4H-SiC, pair made of Mg substituting for Si and interstitial C, 4H, q = 0, C1 defect symmetry
functional: HSE06 at r2SCAN's lattice
remark: the structure may be metastable in r2SCAN
carbon–carbon bond distance in the defect centre: 1.230 angstrom